When the reaction Ru(PhEt)(chd)(g) + 14 O2(g) → Ru(s) + 14 CO2(g) + 9 H2(g) (PhEt: ethylbenzene, chd: 1,3-cyclohexadiene) is calculated with rev-vdW-DF2 (remark: this method missed its lab check, putting depositions too far uphill), the ΔE_rxn (electronic) is -54.99 eV, the free energy change of the reaction at 200 °C, 1 bar of each gas is -60.63 eV, the free energy change of the reaction at 300 °C, 1 bar of each gas is -61.54 eV and the free energy change of the reaction at 400 °C, 1 bar of each gas is -62.49 eV. We ran rev-vdW-DF2 on the reaction Mo(C6H6)2(g) + 4 O3(g) → Mo(s) + C6H6(g) + 6 CO2(g) + 3 H2(g) (remark: this method missed its lab check, putting depositions too far uphill) and found that its ΔE_rxn (electronic) is -30.31 eV, its free energy change of the reaction at 200 °C, 1 bar of each gas is -33.79 eV, its free energy change of the reaction at 300 °C, 1 bar of each gas is -34.46 eV and its free energy change of the reaction at 400 °C, 1 bar of each gas is -35.12 eV.